BaRuO3 (space group P21/m) / DFT-r2SCAN / formation energy: -1.87 eV per atom